Computed values

Compound; Case; Theory; Remark; Result
otherwise clean InP(110); "reaction AsH3(g) + Cl* → AsH2* + HCl(g) (exchange with a surface group; the molecule's H atom bonds to the surface group's Cl atom, and the rest of the molecule stays on the surface) at a surface In atom, a neighbouring P bears H, 1.47 nm² cell"; r²SCAN+rVV10; the saddle may be that of another motion; "R(H-Cl) in the transition-state geometry, new bond 1.29 Å; transition-state interatomic distance of the As–H bond broken in the reaction 3.57 Å; transition-state interatomic distance of the In–Cl bond broken in the reaction 2.92 Å; lower bound on the imaginary frequency of the transition state 26 cm^-1"
amorphous Ta2O5 with 4.7 OH/nm²; "reaction O-H* + O-AlCl2* → (O)2AlCl* + HCl (later ligand exchange; following O-H* + AlCl3 → O-AlCl2* + HCl; the grafted Al is bonded to one O and two OH of the surface), 1.27 nm² surface cell"; r²SCAN+rVV10; one patch of a glass that a learned potential made; "R(H-Cl) in the transition-state geometry, new bond 1.36 Å; transition-state interatomic distance of the O–H bond broken in the reaction 1.56 Å; transition-state interatomic distance of the Al–Cl bond broken in the reaction 2.78 Å; lower bound on the imaginary frequency of the transition state 88 cm^-1"
SiO2(101) (α-cristobalite, 4.9 single silanols/nm²); "reaction Sn-O-H* + SiCl4 → Sn-O-SiCl3* + HCl (next cycle's ligand exchange; following O-H* + SnCl4 → O-SnCl3* + HCl and then O-SnCl3* + H2O → O-SnCl2(OH)* + HCl and then O-SnCl2(OH)* + H2O → O-SnCl(OH)2* + HCl and then O-SnCl(OH)2* + H2O → O-Sn(OH)3* + HCl; the grafted Sn is bonded to one O and one OH of the surface), 1.63 nm² supercell"; r²SCAN+rVV10; the starting surface has a lower form; "saddle-point distance R(H···Cl) of the bond formed in the reaction 1.92 Å; saddle-point distance R(Si···O) of the bond formed in the reaction 1.71 Å; saddle-point distance R(O···H) of the bond broken in the reaction 1.02 Å; saddle-point distance R(Si···Cl) of the bond broken in the reaction 2.59 Å"